Calculated properties

compound & space group & functional & saturation magnetisation μ_0M_s [T] & spin polarization at the Fermi level [%] \\
\hline
tetragonal AsCrNi14 & P4/mmm, no. 123 & DFT (r2SCAN) & 0.32 & -77 \\